Within r²SCAN, an O atom (bonded to 1 In and 2 Ga; 3.40 Å from the defect) at an O vacancy (charge +2; the missing O was bonded to 1 In and 2 Ga; nearest metals In at 2.4 Å, Ga at 2.5 Å, Ga at 2.6 Å, Ga at 2.8 Å and Ga at 3.2 Å) in a-InGaO (In:Ga = 1:2) (remark: such values missed their lab check; a learned potential made the glass; includes a lasting rearrangement of the glass) is found to have a C_Q(¹⁷O) of 2.25 MHz and a ηQ of 0.19.

Within rev-vdW-DF2, the elementary step HCOOH* → COOH* + H* on EtCp-covered Rh(111) (1.9 EtCp nm⁻²) (surface cell area 1.57 nm²) (remark: not checked against measurements) is found to have an energy change of the surface reaction, each species adsorbed on its own of -0.71 eV.

Within ωB97X-D3(BJ), the reactant complex of the gas-phase protolysis Al(C2H5)F2 + HF → AlF3 + C2H6 (singlet) is found to have a r(H–C) for the bond made in the reaction of 3.58 Å and a MBO of the H–C bond that forms in the reaction of 0.00.

Within DD-r2SCAN, Ni at the Ga position (Ni_Ga) in zinc-blende gallium phosphide (#216) (total magnetic moment 3 μB for q = 0 and 2 μB for q = -1) (remark: such values missed their lab check) is found to have an emission FWHM at 0 K for electron capture in charge state 0 of 0.15 eV and a PL FWHM (0 K, hole capture, initial charge -1) of 0.14 eV.

Pd on In's site in InAl3P4 (P-43m) (an ordered alloy) was studied in DD-RSH-CAM, where its minimum stable charge q_min equals -2 e.

Within PBE0-D3(BJ)//ωB97X-D3(BJ), the gas-phase ligand exchange Ta(CH3O)5 + Si2H6 → TaH(CH3O)4 + CH3OSiH2SiH3 (remark: not checked against measurements; the saddle lies below the separated products) is found to have a Δ‡H at 298 K (singlet PES, referenced to separated reactants) of 21.1 kJ/mol.

Within r2SCAN on HSE06 geometries, S on Si's site next to Se on Si's site in diamond cubic Si (Fd-3m) (charge +1, spin 1/2, about C3v symmetry, nucleus: Si with 4 Si at 2.35 to 2.36 Å, 4.62 Å from the atom with the most spin, mean of 3 alike) (remark: probably depends on the cell's size; sensitive to the k-mesh) is found to have a spin-up minus spin-down electron count in the atom's Voronoi cell of 0.006 electrons.

The solute Zn on the (100) surface of Cu (Fm-3m) (unreconstructed, with the step along [011], on the vicinal (9 -1 1) surface with terraces 11.4 Å wide, one Zn per 7.6 Å of step, with Zn in place of a top-layer Cu atom at the step's foot) was studied in GGA-PBEsol (remark: converged only to about 0.04 eV), where its work-function shift Δφ with respect to the clean surface equals -0.01 eV.

Within r²SCAN, interstitial Cl in amorphous In-Ga-Zn-O with an In:Ga:Zn atomic ratio of 4:1:1 (EF at the CBM, referenced to ½Cl2) (remark: a learned potential made the glass; not checked against measurements) is found to have a std. dev. of formation energy over sites, q = -1 of 0.23 eV.

The Si-Al pair (Si_Zr–Al_Zr) in m-zirconia (charge -1, C1 symmetry, local vibrational mode: the 2nd highest of 3) was studied in r²SCAN (remark: its lab check passed, but had no case like this), where its harmonic vibrational wavenumber equals 875 cm^-1, its harmonic wavenumber for a supercell of 72 lattice sites with single-k-point sampling equals 886 cm^-1 and its ω_harm (defect ²⁸Si → ³⁰Si) equals 865 cm^-1.

the reaction N2H4* → 2 NH2* on Mo(110) precovered with 12.5 CO per nm² (1.12 nm² cell) was studied in optB88-vdW//rev-vdW-DF2 (remark: the same calculation in rev-vdW-DF2 missed its lab check on clean surfaces' barriers; any barrier to entering the layer is left out), where its energy of the activated complex relative to the reactant in the gas phase equals -0.28 eV.

Within r2SCAN ΔSCF on r2SCAN+rVV10 geometries, a surface Ti atom (bonded to 4 O, and to S of the adsorbate; 1.5 Å below the adsorbate-free surface's top heavy atom) beside the adsorbed product of the step OH* + H2S → SH* + H2O on hydroxylated anatase TiO2(001) surface (4.7 terminal OH/nm²) (surface coverage 0.78 nm⁻²) (remark: its lab check passed, but had no case like this; the real surface's full reconstruction is left out; its calibration, in a metal, may not carry over; the product may have lower forms; less sure for a transition metal in a compound) is found to have a Ti 2p3/2 core ionization energy (relative to the vacuum level of the surface with no adsorbate, calibrated using one experimental peak) of 463.01 eV.